compound & symmetry & system & theory & result \\
\hline
Rh$_4$CoFe$_3$ & Im$\bar{3}$m & - & r2SCAN & maximum magnetic moment on an individual atom 3.43 Bohr magnetons; magnetisation μ$_{0M}$ 1.79 T; modulus of the electron spin polarization P(E$_F$) 73 %; magnetic energy difference ΔE = E$_{other}$ − E$_{FM}$ (lowest-energy other order) 126 meV per magnetic atom \\
Cu3Ga2Sb3 & P3 & - & r2SCAN+rVV10 & net magnetic moment μ 0.00 μB/atom \\
VYLiO$_4$ & Pbcm & - & r2SCAN+U & crystallographic density D$_x$ 4.54 g/cm³; formation energy with respect to competing phases 46 meV per atom \\
Re$_3$Ti$_5$Sr$_6$Ba$_2$O$_{24}$ & P4/mmm & - & r2SCAN+U & volume 12.3 A^3/atom \\
Al3SbTe3 & R3m & - & HSE06 & calculated direct gap E$_g$^dir 1.43 eV \\
WInBiSe$_5$ & P$\bar{1}$ & - & r2SCAN+rVV10 & volume 25.1 A^3/atom \\
OsSrNaSiO$_6$ & F$\bar{4}$3m & - & HSE06 & volume 10.4 A^3/atom \\
MgNaSb & F$\bar{4}$3m & - & r2SCAN & modulus of elasticity in shear 23 GPa; elastic modulus (E) 57 GPa \\
ordered Sc$_{0.5}$Ga$_{0.5}$N & R$\bar{3}$m & - & r2SCAN & crystallographic density D$_x$ 5.71 g/cm³; formation energy with respect to competing phases 273 meV per atom; crystal binding energy relative to isolated atoms 5.25 eV per atom \\
Ga$_3$PtZr$_4$(110) surface & Imm2 & - & r2SCAN & surface energy σ 1.70 J m-2 \\
YKO$_2$ & R$\bar{3}$m & - & r2SCAN+rVV10 & E$_{form}$ -3.07 eV per atom \\
MoCo & P21/m & (013) surface & PBEsol & work function 4.87 eV \\